Computed values

We ran GGA-PBEsol on a neutral As-site vacancy (next to 2 Al, 1 Ga and 1 In) in orthorhombic Al3Ga2In3As8 (P222, No. 16) (32-atom cell, from the pure elements) and found that its E_f is 2.94 eV.
We ran r2SCAN+SOC on a tetragonal CuRhTi(110) slab (I4mm, No. 107) (11.1 Å film) (remark: doubtful: it includes the strain energy of another functional's geometry) and found that its specific surface energy is 1.96 J m⁻².
We ran GGA-PBEsol on hexagonal GaYO3 (P63cm, No. 185) and found that its atomic volume is 12.2 Å^3/atom.
We ran GGA-PBEsol on an Al substitutional on Zn (site 4 of 5) in orthorhombic Zn7PtSr2 (C222, No. 21) (1 in 21) and found that its density of states within about 0.4 eV of the Fermi energy is 0.449 states/eV per atom.